DFT results

## O vacancy near the amorphous Al$_{2}$O$_{3}$/β-Ga$_{2}$O$_{3}$($\bar{2}$01) interface, 1.1 Å into the β-Ga2O3 from interface 1
TASK results
remark: one site in one model; the same calculation in HSE06 missed its lab check
(+2/0) trap energy level above the β-Ga$_{2}$O$_{3}$ valence band (E$_{T}$ − E$_{V}$): 1.57 eV